We ran a mean-field microkinetic model on rev-vdW-DF2 (worse than guessing on published processes) on thermal ALD of Ru on Ru(0001) from Ru(chd)(CO)3, then chd (doses: 10 Pa for 2 s then 100 Pa for 10 s, with 5 s purges, chd: 1,3-cyclohexadiene) (remark: this model missed its lab check; the model has no sink for the precursor's carbon, so any that stays limits growth; no growth of Ru, with solid C favoured; that may be false, as this functional puts deposition too far uphill) and found that its net Ru growth per cycle (400 °C) is 0.00 atoms/nm².

We ran ωB97M-V without VV10//ωB97X-D3(BJ) on gaseous Mo(CF3)Cl5 (name: pentachloro(trifluoromethyl)molybdenum) (remark: not checked against measurements) and found that its mean static electronic polarizability is 21.4 Å³.

We ran PBE0-D3(BJ)/SMD//B3LYP-D4 on the reaction in water with H2O and Ti(NH2)3(NHTi(NH2)3) as reactants and Ti(NH2)4 and Ti(OH)(NH2)3 as products (1 molar in pure water, molecules treated as undissociated, explicit solvent omitted) (remark: checked against only a few measurements) and found that its Gibbs energy of reaction at 25 °C is -85.6 kJ/mol.

When a self-adatom on bcc W(110) (bulk-terminated surface) is calculated with RPBE (remark: not checked against measurements), the formation energy (against the bulk) is 1.13 eV.

When an O atom (in Cl2HHfO; bonded to H and Hf; accepting an H bond from O) of the adsorbed product of the step O-HfCl3* + H2O → O-HfCl2(OH)* + HCl (earlier: HfCl4 binds at O-H and loses Cl as HCl) on α-cristobalite SiO2(101) with 4.9 single silanols per nm² (coverage 0.61 per nm²) is calculated with HSE06 ΔSCF on r2SCAN+rVV10 geometries (remark: not checked against measurements; the product may have lower forms), the core-level O 1s binding-energy shift (relative to O bonded to 2 H in gaseous H2O) is -1.86 eV.

When the gas-phase reaction Zr(MeCp)(NMe2)3 → Zr(MeCp)(NMe2)2 + NMe2 is calculated with a collision-limit estimate on ωB97M(2)//PBE0-D3(BJ) (remark: not checked against measurements), the log10 of an upper bound on the high-pressure rate constant in s⁻¹ (200 °C) is -18.8, the log10 of an upper bound on the high-pressure rate constant in s⁻¹ (300 °C) is -12.1 and the log10 of an upper bound on the high-pressure rate constant in s⁻¹ (400 °C) is -7.3.

We ran harmonic transition-state theory on optB88-vdW//rev-vdW-DF2 on the surface reaction RuCl4* + AlH3* ⟶ AlH3Cl* + RuCl3* on the Al-terminated RuAl(100) slab (remark: the same calculation in rev-vdW-DF2 missed its lab check on barriers; a bond is so stretched that an adsorbate may be little more than its pieces) and found that its log10 of the backward rate constant in s⁻¹ (300 °C, per site at unit coverages) is 1.7.

When the reaction Ti(CH3)Cl3* + SiI3* → Ti(CH3)Cl2* + SiClI3* on Si-terminated C54-TiSi2(111) is calculated with optB88-vdW//rev-vdW-DF2 (remark: this method puts whole depositions too far uphill; a pose that displaces a surface atom is lower), the reaction energy (each species adsorbed separately) is 1.26 eV.

When zinc blende AlN with Er on 4.17% of the cation sites (stress-free, one quasi-random Al46Er2N48 cell) is calculated with DFT (LDA) (remark: not checked against measurements), the lattice constant a is 4.375 Å.

When CsCl-type LiAg [Pm-3m] is calculated with DFT-r2SCAN (remark: not checked against measurements), the share of the projected density of states at the Fermi level (Li s orbitals) is 40 %, the share of the projected density of states at the Fermi level (Li p orbitals) is 13 %, the share of the projected density of states at the Fermi level (Ag s orbitals) is 25 %, the share of the projected density of states at the Fermi level (Ag p orbitals) is 17 % and the share of the projected density of states at the Fermi level (Ag d orbitals) is 6 %.

When substitutional phosphorus on the silicon site in CoSi [P213] is calculated with r2SCAN + defect scattering theory (remark: not checked against measurements; only the initial slope, as a whole at.% may add far less; may not be converged with the cell's size), the residual resistivity in the dilute limit is 50.2 μΩ cm per at.%.

When a C atom (bonded to 2 H, N and C; one of 4 alike) of gaseous bis(diethylamino)silane (SiH2(NEt2)2) (isolated, in vacuum) is calculated with r2SCAN ΔSCF on r2SCAN+rVV10 geometries, the core-level C 1s binding energy (from the vacuum level, calibrated to one measured line) is 291.14 eV, the core-level C 1s binding-energy shift (relative to C bonded to 4 H in gaseous CH4) is 0.30 eV, the initial-state part of the C 1s shift (relative to C bonded to 4 H in gaseous CH4) is 1.24 eV and the final-state (screening) part of the C 1s shift (relative to C bonded to 4 H in gaseous CH4) is -0.94 eV.

When the reaction Mg-O + H2O → Mg-OH + H-O of one molecule with one Mg-O bond in MgAl2O4 (amorphous) (single typical site, bond length 2.08 Å, first shell of target Mg: 5 O, of leaving O: 1 Al and 3 Mg, angles to the bond at O: 89°, 109°, 128°) is calculated with transition-state theory on r2SCAN+rVV10 (remark: not checked against measurements; a learned potential made the glass; other bonds change too; may be several orders of magnitude too high; the search is unsure in glasses with a metal; includes the molecule's move from another atom, where it may react more easily; no tunnelling or back reaction), the log10 of the rate constant in s⁻¹ (once the molecule is beside the bond, 25 °C) is 0.5.

We ran B2GP-PLYP-D3(BJ)//ωB97X-D3(BJ) on gaseous Hf(MeCp)Me(OMe) (name: methoxo(methyl)(methylcyclopentadienyl)hafnium) (remark: not checked against measurements) and found that its vertical ionization energy is 5.82 eV, its adiabatic ionization energy is 5.68 eV and its vertical electron affinity is 0.18 eV.

We ran DFT-r2SCAN on a Zn atom (bonded to 4 O; 2.35 Å from the defect) at interstitial H (charge -1; as a hydroxyl; nearest metals Ga at 2.3 Å, Zn at 2.3 Å, In at 2.6 Å, Ga at 2.8 Å and Ga at 3.0 Å) in amorphous oxide with a metal composition of In:Ga:Zn = 1:2:1 (remark: not checked against measurements; a learned potential made the glass; it may ionize in a larger cell; metals trap two of the electrons, and in HSE06 such forms are almost never as stable as charge +1; without the cell's charged background, about 0.2 eV higher per unit of positive charge; with the core hole its sign may differ) and found that its initial-state Zn 1s binding-energy shift (relative to its element's mean in the defect-free film) is 0.18 eV and its initial-state Zn 1s binding-energy shift (relative to the same atom without the defect) is 0.49 eV.

When a surface O atom (bonded to 2 Al, and to Hf of the adsorbate; 0.2 Å above the adsorbate-free surface's top heavy atom; one of 2 alike) beside intact adsorbed HfCl4 on bare amorphous Al2O3 substrate (θ = 0.90 nm⁻²) is calculated with r2SCAN ΔSCF on r2SCAN+rVV10 geometries (remark: its lab check passed, but had no case like this; one small patch, and a learned potential made the glass; at best metastable, as a reacted form is lower), the core-level O 1s binding energy (from the vacuum level of the adsorbate-free surface, calibrated to one measured line) is 536.77 eV, the core-level O 1s binding-energy shift (relative to the substrate's own line) is -0.10 eV, the initial-state part of the O 1s shift (relative to the substrate's own line) is 0.21 eV and the final-state (screening) part of the O 1s shift (relative to the substrate's own line) is -0.31 eV.

When an F atom (in F5W; bonded to W; one of 2 alike) of reacted WF6 (split into F5W (on Al and Ni) and F (on Al)) on clean NiAl(110) (θ = 1.08 nm⁻²) is calculated with PBEsol ΔSCF on r2SCAN+rVV10 geometries (remark: its lab check passed, but had no case like this; other products may be lower), the core-level F 1s binding energy (from the Fermi level, calibrated to one measured line) is 684.59 eV.

We ran r2SCAN on r2SCAN+rVV10 geometries on a Hf atom (bonded to 4 Cl, and to 2 O of the surface) of intact adsorbed HfCl4 on Si(100)-(2×1), with one OH and one H on each dimer, and every OH on the same side of the row (coverage 0.85 per nm²) and found that its Bader charge of Hf (ground state) is 2.43 e.

We ran r2SCAN+rVV10//rev-vdW-DF2 on the surface reaction Mo(PF2)(PF3)3_ads → Mo(PF3)3_ads + PF2_ads over Mo(110) (remark: the same calculation in rev-vdW-DF2 missed its lab check) and found that its activation barrier from the adsorbed reactant is 0.71 eV.

We ran DFT-r2SCAN on an O atom (neighbours Ga at 1.78 Å (which has 4 O), Zn at 1.98 Å (4 O), In at 2.08 Å (6 O); 3.25 Å from the defect) at an O vacancy holding one H (charge -1; as H on metal; the missing O was bonded to 2 Ga and 2 Zn; nearest metals Zn at 1.3 Å, Zn at 1.6 Å, Ga at 2.3 Å, In at 2.8 Å and Ga at 3.2 Å) in amorphous InGaZnO4 generated with a cooling rate of 3 K/ps (remark: such values missed their lab check; a learned potential made the glass; it may ionize in a larger cell; metals trap two of the electrons, and in HSE06 such forms are almost never as stable as charge +1) and found that its quadrupole coupling C_Q of ¹⁷O is 4.76 MHz and its field-gradient asymmetry η is 0.50.

We ran r2SCAN-D4//ωB97X-D3(BJ) on gas-phase silyl group transfer between SiHCl3 and SiH4 producing SiH3SiHCl2 and HCl (remark: not checked against measurements) and found that its activation enthalpy at 298 K (from separated reactants, singlet path) is 227.1 kJ/mol.

When the reaction [C2H3O2]* + HfCl4 → Cl* + [C2H3O2]HfCl3* at a full inhibitor layer of acetic acid (bound by AcOH + OH* → C2H3O2* + H2O; 4.1 per nm²), less one molecule per cell, on a-TiO2 with a surface OH coverage of 4.1 per nm² (10 Pa gas pressure, 1.46 nm² cell) is calculated with transition-state theory on ωB97M-V//r2SCAN+rVV10 (remark: not checked against measurements; one patch of a glass that a learned potential made; the product can fall back, so it assumes a further step that takes 1 s; with estimated vibrations), the log10 of the net rate per site in s⁻¹, ignoring competing reactions (150 °C) is 1.5, the log10 of the net rate per site in s⁻¹, ignoring competing reactions (250 °C) is 0.7 and the log10 of the net rate per site in s⁻¹, ignoring competing reactions (350 °C) is -1.6.

When SiC [P63mc] (4H polytype, in tension along [10-10], other stresses relaxed) is calculated with RPBE, the true tensile stress (at 1% tensile strain) is 4.46 GPa, the true tensile stress (at 2.5% tensile strain) is 10.9 GPa, the true tensile stress (at 5% tensile strain) is 20.9 GPa, the true tensile stress (at 7.5% tensile strain) is 29.7 GPa, the true tensile stress (at 10% tensile strain) is 37.2 GPa and the true tensile stress (at 12.5% tensile strain) is 43.0 GPa.

When InCl3 adsorbed on bare Ge(100), with buckled dimers (p(2×2)) (coverage 0.78 per nm², reacted: split into In (unbound) and 3 × Cl (on Ge), 3 In-Cl bonds opened) is calculated with RPBE-D3//r2SCAN+rVV10 (remark: the same calculation in r2SCAN+rVV10 missed its lab check; counts from the monomer, though the vapour can be largely dimers; other products may be lower), the reactive adsorption energy from the gas (negative if exothermic) is -2.83 eV.

When the (22-43) twin boundary in WC-type WC is calculated with PBEsol with spin–orbit coupling + Landauer transport (remark: the same calculation in r2SCAN missed its lab check on pure metals' clean boundaries), the specific resistance is 7.82 fΩ m², the mean electron reflection probability is 68.5 % and the Landauer conductance per area is 0.08752 ×10¹⁵ S/m².

We ran rev-vdW-DF2//r2SCAN+rVV10 on the reaction CH3* + H* → CH4(g) (recombinative desorption) at the two atoms of the upper terrace's last dimer (Ge-CH3 and Ge-H) on H-covered Si(001)-(2×1) with rebonded SB step edges, apart from the reacting sites (surface supercell of 4.73 nm²) (remark: r2SCAN+rVV10 missed its lab check on barriers) and found that its activation barrier is 2.14 eV and its reverse barrier (from the adsorbed products) is 1.50 eV.

When the reaction Ru(CH3C(O)CC(CH3)O)(acac)* → Ru(acac)* + CH3C(O)CC(CH3)O* on Ru/Si-terminated CsCl-type RuSi(110) (acac: acetylacetonate) is calculated with harmonic transition-state theory on r2SCAN+rVV10//rev-vdW-DF2 (remark: the same calculation in rev-vdW-DF2 missed its lab check on barriers; the saddle has no imaginary mode on a rigid slab), the log10 of the forward rate constant in s⁻¹ (200 °C) is 2.0, the log10 of the forward rate constant in s⁻¹ (300 °C) is 4.1, the log10 of the forward rate constant in s⁻¹ (400 °C) is 5.6 and the log10 of the backward rate constant in s⁻¹ (300 °C, per site at unit coverages) is 3.8.

We ran PBE0-D3(BJ) on gaseous RuCpI(CO)2 and found that its dipole moment is 5.81 D, its HOMO energy is -6.22 eV, its calculated HOMO-LUMO gap is 4.38 eV, its zero-point energy is 271.3 kJ/mol, its standard entropy at 298 K is 447 J/(mol K) and its harmonic wavenumber of the strongest infrared band is 2105 cm-1.

We ran CCSD(T)//ωB97X-D3(BJ) on the gas-phase dissociative ionization e⁻ + MoSF4 → MoF4⁺ + S + 2 e⁻ (remark: not checked against measurements; some of this molecule's thresholds have a large triples correction) and found that its thermochemical threshold energy at 0 K is 13.40 eV.

When a C atom (bonded to 2 C and Bi; one of 3 alike) of gaseous triphenylbismuth (BiPh3) (isolated, in vacuum) is calculated with r2SCAN on r2SCAN+rVV10 geometries, the Bader charge of C (ground state) is -0.38 e and the Bader charge of C (with the core hole, counting its charge) is -1.26 e.

We ran one-shot HSE06 on r2SCAN+rVV10 orbitals and geometries on a t-HfO2 (101) slab in vacuum (P42/nmc, 2 cation layers) (indices based on a 3.6 × 3.6 × 5.2 Å unit cell, F substituted for 4 O per 45 Å² on each face, 2 F per O removed) (remark: not checked against measurements; the film left that phase as it relaxed, and what it became depends on the search; the phase may yet survive in DFT; the k-mesh can miss a band edge) and found that its ionisation energy (mean of both faces) is 11.00 eV, its electron affinity (mean of both faces) is 3.52 eV and its calculated band gap (counting any surface states) is 7.48 eV.

We ran a mean-field microkinetic model on optB88-vdW//rev-vdW-DF2 (worse than guessing on published processes) on IrSi growth on Si-terminated IrSi(011) (unit cell with b < a < c) by thermal ALD with sequential pulses of (η5-C5H5)Ir(CO)2 and SiH3CH3 (doses: 10 Pa for 2 s then 100 Pa for 10 s, with 5 s purges) (remark: this model missed its lab check; growth from the precursor alone may be false; the precursor already loosens a ligand as it lands; the model has no sink for the precursor's carbon, so any that stays limits growth; self-limited growth, off the film's composition, with solid C favoured) and found that its net Ir growth per cycle (300 °C) is 3.7 atoms/nm² and its net Si growth per cycle (300 °C) is 6.1 atoms/nm².